compound & space group & system & method & remark & result \\
\hline
Cd3In & Immm & (010) surface, 8.3 Å film & DFT-PBEsol & - & electronic density of states near the Fermi level (within about 0.2 eV) 0.349 states/eV per atom \\
Pb$_{3}$S$_{2}$Se & P$\bar{3}$m1, trigonal & neutral Pb-on-Se antisite (Pb$_\text{Se}$), 36-atom cell & DFT-r2SCAN & - & calculated width of the largest electronic gap close to E$_{F}$ 0.242 eV; calculated gap between the highest occupied and lowest unoccupied levels 0.000 eV \\
Cd$_{3}$SeTe$_{2}$(1 0 0) slab & I$\bar{4}$m2, tetragonal & 4.5 Å film & DFT-HSE06 & - & E$_{vac}$ − E$_{VBM}$ 5.9 eV \\
tetragonal tungsten disilicide(1 1 0) slab & I4/mmm, tetragonal & 6.8 Å film & DFT-PBE & doubtful: it includes the strain energy of another functional's geometry & surface energy γ 2.3 J/m² \\
GaAlP$_{2}$ & R3m, rhombohedral & neutral Ga-on-Al antisite (Ga$_\text{Al}$), 28-atom cell, from the pure elements & DFT-PBEsol & - & energy of formation 0.1 eV \\
ZrN & P63/mmc & (10-10) surface, 11.0 Å film & PET-OMat-S (machine-learned potential) & - & surface energy γ 1.5 J/m² \\
SiGe & Cm & neutral Si interstitial, 36-atom cell, Ge-rich & DFT (LDA) & - & energy of formation 3.7 eV \\
bismuth selenochloride (BiSeCl) & Pnma, orthorhombic & (0 0 1) surface plane, 11.2 Å film & PBE+D4 & - & E$_{vac}$ − E$_{VBM}$ 5.9 eV \\
rocksalt hafnium nitride(1 1 0) slab & Fm$\bar{3}$m, cubic & 12.7 Å film & DFT-PBEsol & - & average nearest-neighbor distance 2.188 angstrom; slab thickness between the outermost nuclei 10.94 angstrom; minimum atomic pair distance r$_{min}$ 2.130 angstrom \\
MoP & P-6m2 & (11-20) surface, 6.5 Å film & DFT-PBE & - & vacuum work function 4.6 eV \\
HfZr$_{3}$N$_{4}$(1 0 0) slab & Imm2, orthorhombic & 6.3 Å film & DFT-r2SCAN & - & electronic density of states near the Fermi level (within about 0.2 eV) 0.513 states/eV per atom \\
BaAgAs(11$\bar{2}$0) slab & P6$_{3}$/mmc, hexagonal & 6.8 Å film & MACE-MPA-0 (machine-learned potential) & - & surface energy γ 0.7 J/m² \\